Calculated properties

According to PBEsol, Si: silicon with 1 Al and 1 F added, in charge state +1, structure dd8a9e has a relative energy (starting structure = 0) of 0.18 eV.